{"compound": "orthorhombic Mg8PdAu2", "space_group": "Immm, no. 71", "method": "r2SCAN meta-GGA", "maximum ρλ over the transport axes [×10⁻¹⁶ Ω m²]": 15.0}
{"compound": "hexagonal YCoP", "space_group": "P63/mmc, no. 194", "method": "r2SCAN meta-GGA", "enthalpy of formation [eV atom⁻¹]": -1.08}
{"compound": "KAuH3", "space_group": "I4/mmm", "method": "HSE06 hybrid DFT", "computed E_g^dir [eV]": 2.50, "computed band gap with SOC [eV]": 2.44, "computed spin-orbit-corrected direct band-gap energy [eV]": 2.46}
{"compound": "triclinic CeNiPaS4", "space_group": "P-1, no. 2", "method": "r2SCAN meta-GGA", "net magnetization [μB per atom]": 0.14}
{"compound": "La5AsS5", "space_group": "C2/m", "method": "r2SCAN+rVV10", "density of states at the Fermi level [per eV per atom]": 0.33}
{"compound": "monoclinic CaEu2MoO6", "space_group": "P21/c, no. 14", "method": "r2SCAN meta-GGA", "average Bader volume of Ca [Å³]": 10.9, "average Bader volume of Eu [Å³]": 16.7, "average Bader volume of Mo [Å³]": 8.9, "average Bader volume of O [Å³]": 13.5}
{"compound": "rhombohedral Cr4GeSe8", "space_group": "R-3m, no. 166", "method": "r2SCAN meta-GGA", "volume [Å³ per atom]": 22.0}
{"compound": "triclinic C8H7CoN3OS2", "space_group": "P-1, no. 2", "method": "HSE06 hybrid DFT", "computed energy band gap [eV]": 3.50}
{"compound": "Cd2P2O7", "space_group": "P-1", "method": "r2SCAN meta-GGA", "energy above the convex hull [meV/atom]": 0.0, "energy of cohesion [eV atom⁻¹]": 4.75, "mass density [g/cm³]": 4.93, "experiment": "density = 4.965 g/cm³ (288 K)"}
{"compound": "CaBe(PO4)F", "space_group": "P21/c", "method": "r2SCAN with spin–orbit coupling", "E_g (r2SCAN+SOC) [eV]": 6.93}
{"compound": "orthorhombic MnFeGa", "space_group": "Pnma, no. 62", "method": "r2SCAN meta-GGA", "Ga-site V_zz [×10²¹ V/m²]": 5.17, "(V_xx − V_yy)/V_zz at the Ga site": 0.31, "unsigned quadrupole coupling constant (QCC) of Ga [MHz]": 21.4, "highest Ga NQR frequency [MHz]": 10.8}
{"compound": "BaCaMgBr6", "space_group": "P-31c", "method": "r2SCAN+rVV10", "electron effective mass m* [m_0]": 0.41}
{"compound": "triclinic Mg13Ag2", "space_group": "P-1, no. 2", "method": "r2SCAN meta-GGA", "Ag-site V_zz [×10²¹ V/m²]": 1.10, "(V_xx − V_yy)/V_zz at the Ag site": 0.43}
{"compound": "monoclinic Ti2FeSb", "space_group": "P21/m, no. 11", "method": "r2SCAN meta-GGA", "density of states at the Fermi level [per eV per atom]": 0.53}
{"compound": "rhombohedral Sr2AuAl6Si4", "space_group": "R-3m, no. 166", "method": "r2SCAN meta-GGA", "optical absorption per unit volume of a small spherical particle in water between 400 and 700 nm [μm²/μm³]": 7.7, "optical absorption per unit volume of a small spherical particle in water between 700 and 1350 nm [μm²/μm³]": 4.0}
{"compound": "triclinic C16H10ClCuN5O", "space_group": "P-1, no. 2", "method": "r2SCAN+rVV10", "N 2p PDOS per atom integrated over occupied states": 3.3, "centre of gravity of the occupied N 2p states with respect to the top of the valence band [eV]": -4.97, "H 1s PDOS per atom integrated over occupied states": 0.7, "centre of gravity of the occupied H 1s states with respect to the top of the valence band [eV]": -6.44, "Cl 3p PDOS per atom integrated over occupied states": 5.1, "centre of gravity of the occupied Cl 3p states with respect to the top of the valence band [eV]": -4.01}